| formula | system | method | result |
|---|---|---|---|
| [Hf(OH)5(H2O)]- (solvent: water) | oct., spin mult. 1 | ωB97M-V/SMD//B3LYP-D4 with no outer waters | lowest Wiberg bond order from Hf to hydroxide 0.64; highest Wiberg bond order from Hf to hydroxide 0.77; Wiberg bond order from Hf to water 0.25 |
| aqueous [Hf(OH)4(H2O)2] complex | six-coordinate, distorted octahedral, singlet spin state | ωB97M-V/SMD//B3LYP-D4 with no outer waters | lowest Wiberg bond order from Hf to hydroxide 0.76; highest Wiberg bond order from Hf to hydroxide 0.82; lowest Wiberg bond order from Hf to water 0.28; highest Wiberg bond order from Hf to water 0.29 |